Calculated properties

With r²SCAN, we obtain for Li2Fe3Si3 (P4/nmm) (remark: the magnetic order is undecided) a largest atomic magnetic moment of 2.03 μ_B, a magnetic polarization J of 0.00 T, an absolute DOS spin polarization at EF of 0.00 % and an energy change from FM to the most stable non-FM ordering of -3 meV per magnetic atom.